At the GGA-PBEsol level, Cu2 In3 Ti1 Zr2 (Amm2) shows a formation energy of -0.3 eV/atom.
According to BLYP, Pd2 V1 Zn1 (P4/mmm) has a formation energy of -0.3 eV/atom.
At the HSE level, Cs2AsF5 (I4mm) shows a formation energy of -2.6 eV/atom.
According to HSE, Al2Te3 (I41md) (remark: doubtful: it includes the strain energy of another functional's geometry) has a formation energy of -0.6 eV/atom. Measurements on Al2Te3 (phase not stated) find a formation enthalpy of -78 kcal/mol (298 K, combustion microbomb calorimetry).
According to OFR2, Cu1 Ti4 Zn1 (P4/mmm) has a formation energy of -0.1 eV/atom.
At the r2SCAN+rVV10 level, Cu2MgSiSe2Te2 (C2) shows a formation energy of -0.5 eV/atom.
At the vdW-DF2 level, N4 Sc2 W1 (Fddd) shows a formation energy of -1.5 eV/atom.
According to r²SCAN, Ba3 Cl2 N4 Sr1 (P1) has a formation energy of -1.4 eV/atom.
At the optB88-vdW level, Nb3 Sn2 W1 (Amm2) (remark: doubtful: it includes the strain energy of another functional's geometry) shows a formation energy of 0.1 eV/atom.
According to r2SCAN+SOC, Au1 Pt1 Ti1 (P4/nmm) has a formation energy of -0.8 eV/atom.
At the GGA-PBEsol level, KBrF2 (P63/mmc) shows a formation energy of -1.8 eV/atom.
At the PET-MAD-S 1.6 (machine-learned potential) level, As1 K1 Sn1 (P3m1) shows a formation energy of -0.5 eV/atom.
According to r²SCAN, Ag2 Sn1 Te3 (Imm2) has a formation energy of -0.2 eV/atom.
At the RPA@r2SCAN level, Ag1 Al1 Mg2 O4 (I-42m) shows a formation energy of -2.5 eV/atom.
According to SevenNet-l3i5 (machine-learned potential), C3 Ta4 Zr2 (P31m) has a formation energy of -0.6 eV/atom.
According to PET-MAD-S 1.6 (machine-learned potential), Ag1 Li1 Na1 Sb1 (F-43m) has a formation energy of -0.5 eV/atom.
According to AM05, HfTi2C3 (P-3m1) (remark: doubtful: it includes the strain energy of another functional's geometry) has a formation energy of -0.6 eV/atom.
At the r²SCAN level, Mo6 Ta4 Ti1 Zr1 (C2/m) shows a formation energy of -0.1 eV/atom.
According to GGA-PBEsol, RbCdSbBr5Cl (P1) has a formation energy of -1.1 eV/atom.
According to r²SCAN, Au3 Bi1 S4 (I-42m) has a formation energy of 0.0 eV/atom.
At the r2SCAN+rVV10 level, La2CuGaSb (P4/mmm) shows a formation energy of -0.6 eV/atom.
According to LDA, Ba1 Si1 Sr1 Zn1 (R3m) has a formation energy of -0.3 eV/atom.
At the r²SCAN level, Cu2 Fe1 Ga4 (I4/mmm) (remark: doubtful: a missing or small moment may come from starting with too little spin, or none) shows a formation energy of 0.0 eV/atom.
At the OFR2 level, Cr2 Mn1 S4 (P-1) (remark: doubtful: it includes the strain energy of another functional's geometry) shows a formation energy of -0.9 eV/atom.